compound & space group & system & functional & remark & result \\
\hline
D022 WNi3 & - & neutral vacant W site, in the tungsten-rich limit, using a cell of 36 atoms & DFT (r2SCAN) & - & defect formation enthalpy ΔHf 1.31 eV \\
Cu2SnCl6 & - & Pd substitutional on Cu in a sheet, 1 of 8 replaced & hybrid DFT (HSE06) & doubtful & IP 6.13 eV \\
Cd6ZnS7 & I-4m2 & neutral vacant S site (site 1 of 4), 28 atoms/cell & optB88-vdW & - & calculated widest band gap in the vicinity of the Fermi level 0.903 eV; calculated E_gap (HOMO-LUMO) 0.903 eV \\
(001)-oriented YAgS2 surface & P-42_1m & film thickness 16.3 Å & hybrid DFT (HSE06) & - & electron affinity 3.20 eV \\
(010)-oriented HfIn2 surface & Cmmm & film thickness 20.2 Å & rMS-RPBEl & - & electron work function 3.77 eV \\
(001)-oriented AgIn4 surface & I4/m & film thickness 7.3 Å & hybrid DFT (HSE06) & doubtful: it includes the strain energy of another functional's geometry & surface energy γ 0.32 J/m2 \\
PdNi7Ge2Si6 & Pm & neutral vacant Ni site (next to 2 Ni, 2 Pd and 6 Si), 32 atoms/cell & hybrid DFT (HSE06) & - & electronic density of states near the Fermi level (within about 0.4 eV) 0.229 states/eV per atom \\
(11-20)-oriented CoAgCu5 surface & R3m & film thickness 5.2 Å & DFT-PBEsol & - & largest local magnetic moment (spin contribution) 1.857 μ_B \\
CsCaSbCl6 & P312 & neutral O interstitial, 27-atom cell & hybrid DFT (HSE06) & - & calculated widest band gap in the vicinity of the Fermi level 3.896 eV; calculated E_gap (HOMO-LUMO) 3.896 eV \\
TaSi2 & P3212 & Pb substituting for Ta, 1 in 9 & DFT (r2SCAN) & - & ΔE_sub 6.65 eV \\
Rh2Al5 & P6_3/mmc & W substitutional on Rh (12-fold site), 1 of 8 replaced & hybrid DFT (HSE06) & - & electronic density of states near the Fermi level (within about 0.4 eV) 0.244 states/eV per atom \\
Cd5S4Se & R-3m & - & MACE-MPA-0 (machine-learned potential) & without LO-TO splitting & highest optical phonon frequency at Γ 249 cm⁻¹ \\
(100)-oriented Au2Al surface & Pnma & film thickness 10.2 Å & DFT-PBEsol & - & mean NN distance 2.565 Å; z_max − z_min of the slab's atomic positions 8.503 Å; shortest nearest-neighbor distance 2.499 Å \\
NbPt8 & I4/mmm & neutral O at an interstitial site, in the platinum-rich limit, using a cell of 27 atoms & DFT-PBEsol & - & defect formation enthalpy ΔHf 2.14 eV \\
Ga6AlP2As5 & Cm & Sb substitutional on P (next to 1 Al and 3 Ga), 1 of 6 replaced & DFT (LDA) & doubtful: it includes the strain energy of another functional's geometry & ΔE_sub 0.78 eV \\
LaBiO4 & C2/c & - & DFT (r2SCAN) & - & electron effective mass m* 0.42 m_0 \\
HgGa4Sb4Te & Cm & - & ωB97X & - & calculated VBM–CBM gap 4.41 eV \\
Y2ScRh3 & P4/mmm & - & MS1 & doubtful & electronic density of states near the Fermi level (within about 0.2 eV) 0.353 states/eV per atom \\
InGa3P2As2 & Cm & - & B3LYP & - & calculated VBM–CBM gap 1.74 eV \\
BiInMn2O6 & R3 & As substituting for Bi, 1 in 4 & r2SCAN-L & doubtful: it includes the strain energy of another functional's geometry & ΔE_sub 1.48 eV \\
HfNb2Ti3C6 & C2/m & Si substitutional on C (site 2 of 2), 1 of 18 replaced & hybrid DFT (HSE06) & doubtful: it includes the strain energy of another functional's geometry & ΔE_sub 3.36 eV \\
Fr2Se & Fm-3m & - & DFT-PBEsol & - & formation energy per atom -0.99 eV atom⁻¹ \\
MnFe2Ni & P-6m2 & - & DFT (r2SCAN) & - & electronic density of states near the Fermi level (within about 0.4 eV) 0.979 states/eV per atom; spin polarization P close to the Fermi level -65.71 %; largest local magnetic moment (spin contribution) 3.523 μ_B \\
(001)-oriented LiBeN surface & P2_1/c & film thickness 4.7 Å & PET-OMat-S (machine-learned potential) & - & surface energy γ 2.37 J/m2 \\
GdSn3 & P4/mmm & La substitutional on Gd, 1 of 8 replaced & DFT-PBEsol & - & electronic density of states near the Fermi level (within about 0.4 eV) 0.807 states/eV per atom; spin polarization P close to the Fermi level -5.45 %; total magnetic moment per cell 6.786 μ_B; largest local magnetic moment (spin contribution) 6.968 μ_B \\
Ag3Cu4 & R-3m & (11-20) surface, 5.5 Å film & DFT (r2SCAN) & - & mean NN distance 2.524 Å; z_max − z_min of the slab's atomic positions 4.462 Å; shortest nearest-neighbor distance 2.408 Å \\
(110)-oriented NiTaO4 surface & I4_1md & film thickness 7.0 Å & DFT-PBEsol & - & IP 7.01 eV \\
TiGeTe4 & Cmc2_1 & - & DFT (LDA) & doubtful: the gap is so narrow that the bands may be crossed or inverted & calculated direct gap Eg,dir 0.247 eV \\
layered lithium niobite & - & Na substitutional on Nb, 1 of 8 replaced & DFT-PBEsol & doubtful: the moment doesn't fit the electron count, so bands are partly filled on this k-mesh & calculated E_gap (HOMO-LUMO) 0.000 eV \\
alpha-NiMoO4 & C2/m & Au substituting for Mo (site 2 of 2), 1 in 4 & BEEF-vdW & doubtful: it includes the strain energy of another functional's geometry & ΔE_sub 9.97 eV \\
TiRuFeGe & F-43m & neutral vacant Ti site, 32 atoms/cell & DFT (r2SCAN) & doubtful & total magnetic moment per cell 4.094 μ_B; largest local magnetic moment (spin contribution) 2.039 μ_B \\
B5As3Sb2 & C2 & - & hybrid DFT (HSE06) & - & electron effective mass m* 0.28 m_0 \\